{"formula": "monoclinic gallia", "case": "C_O-Fe_Ga, charge +1, spin 2, on the Ga site with 6 O at a mean 2.00 Å and the O site with 3 Ga at a mean 1.87 Å, about Cs symmetry, nucleus: Fe with 5 O at 1.93 to 2.10 Å and 1 C at 2.09 Å, part of the defect and with the most spin", "xc": "PBEsol on HSE06 geometries", "remark": "transition-metal guests' couplings missed their lab check; may be spin-contaminated; the orbital term is left out, and may be large", "⁵⁷Fe Fermi contact coupling [MHz]": -18.0, "⁵⁷Fe dipolar hyperfine parameter A_dip (A∥ = A_iso + 2A_dip) [MHz]": -3.87}
{"formula": "wurtzite gallium(III) nitride", "sg": "P63mc, no. 186", "case": "Be_Ga-Fe_Ga, charge -1, spin 5/2, about C1 symmetry, nucleus: Fe with 4 N at 1.95 to 1.99 Å, part of the defect and with the most spin", "xc": "r²SCAN on HSE06 geometries", "remark": "transition-metal guests' couplings missed their lab check; the orbital term is left out, and may be large", "⁵⁷Fe Fermi contact coupling [MHz]": -10.5, "⁵⁷Fe dipolar hyperfine parameter A_dip (A∥ = A_iso + 2A_dip) [MHz]": 0.07}